First-principles data

With r2SCAN+D3(BJ)-ATM, we obtain for the (100) surface of SrLaGaO4 (I4mm) (5.8 Å film) an ionization energy of 4.4 eV.